DFT results

formula	space group	theory	result
KLiHgSe$_2$	C2/m, #12	r2SCAN+rVV10 shifted to the HSE06 gap	refractive index n (λ → ∞) 2.39; high-frequency relative permittivity 5.73; real refractive index (589 nm) 2.73; double refraction at long wavelengths 0.341; birefringence value (Δn) at λ = 589 nm 0.538; direct optical absorption onset E$_{onset}$ at 1 μm⁻¹ 1.65 eV
CaAg$_2$PuCl$_8$	P2/m, #10	r2SCAN+rVV10 shifted to the HSE06 gap	refractive index n (λ → ∞) 2.25; high-frequency relative permittivity 5.07; real refractive index (589 nm) 1.96; double refraction at long wavelengths 0.497; birefringence value (Δn) at λ = 589 nm 1.487; direct optical absorption onset E$_{onset}$ at 1 μm⁻¹ 1.16 eV
C$_5$H$_9$O$_4$PS	Pna2$_1$, #33	r2SCAN+rVV10 shifted to the HSE06 gap	refractive index n (λ → ∞) 1.67; high-frequency relative permittivity 2.80; real refractive index (589 nm) 1.69; double refraction at long wavelengths 0.095; birefringence value (Δn) at λ = 589 nm 0.101; Abbe number (ν$_d$) 52
C$_{19}$H$_{13}$BrOS	P-1, #2	r2SCAN+rVV10 shifted to the HSE06 gap	refractive index n (λ → ∞) 1.97; high-frequency relative permittivity 3.88; real refractive index (589 nm) 2.09; double refraction at long wavelengths 0.628; birefringence value (Δn) at λ = 589 nm 0.828; Abbe number (ν$_d$) 8.4